DFT results

| Formula | Space group | Case | Method | Remark | Result | experiment |
|---|---|---|---|---|---|---|
| NiInSrO4 | Pnma | - | PBE+U | - | magnetic moment 0.00 μB per atom | - |
| 2H-Ag | - | hexagonal close-packed starting structure | PET-OMAD-S (machine-learned potential) | - | bulk modulus 115 GPa | Ag (phase not stated): bulk modulus = 103.6 GPa (293 K, cubic, from single-crystal elastic constants) |
| InBN2 | P3m1 | - | PBE | - | lowest zone-centre optic mode frequency (negative when imaginary) 137.3 cm^-1 | - |
| BiLiF4 | R-3m | - | LDA | - | calculated density 6.335 g/cm³; mean distance to the closest neighbouring atom 2.150 Å; cell length a 3.999 Å; length of lattice vector c 16.57 Å; ⟨d_NN⟩ (Li site, 8-fold coordination) 2.313 Å | - |
| HfZrO4 | Pc | +2.4% uniaxial strain along [010] | PBE | - | mean atomic volume 11.6 A^3/atom | - |
| B2 RuHf | - | - | PBE | - | average DOS within approximately ±0.2 eV of the Fermi level 0.230 states/eV per atom; average Fermi velocity 6.858 10⁵ m/s; direction-averaged Drude plasma frequency 4.081 eV; directionally averaged resistivity–mean free path product 23.77 10⁻¹⁶ Ω m² | - |
| Mo3WS4Se4 | P3m1 | shear strain of +1.8% between the [11-20] and [1-100] directions | rev-vdW-DF2 | doubtful: the gap is so narrow that the bands may be inverted | hole effective mass (harmonic mean over directions) 1.138 m_0 | - |
| TiHfSr2O6 | I4/m | (001)-plane biaxial strain: +3.6% | PBEsol | doubtful | hole effective mass (harmonic mean over directions) 1.636 m_0; ΔE vs. the undeformed cell 29.65 meV atom⁻¹ | - |